Computed values

formula; symmetry; system; functional; remark; result
diffusion of the pair of substitutional Si and a vacancy on Al sites in bulk θ-CuAl2; -; -; r2SCAN meta-GGA; this method missed its lab check; barrier to migration 0.75 eV
monoclinic HfO2; P21/c; Ca on Hf's site next to Ti on Hf's site, in its lowest form at each charge; HSE06 hybrid DFT; "the pair may not be bound; not checked against measurements"; "relaxation volume ΔV_rel of the -3 charge state, Fermi energy at the valence band edge 8.9 Å^3; defect relaxation volume in charge state -3 at EF = E_CBM 8.8 Å^3"
aqueous-phase ligand exchange [Co(C2O4)(H2O)4]⁺ + C2O4²⁻ → [Co(C2O4)2(H2O)2]⁻ + 2 H2O; -; ligand, in any protonation state: oxalate; ωB97M-V/C-PCM//B3LYP-D4 with no outer waters; the same calculation in ωB97M-V/SMD missed its lab check; log K for binding at 25 °C 32.3
Dy2O3; Ia-3; point defect Ca_Dy, on the 8a site with 6 O neighbours at a mean 2.28 Å; r²SCAN with HSE06 band edges; this method missed its lab check; maximum stable charge state, q_max 1 e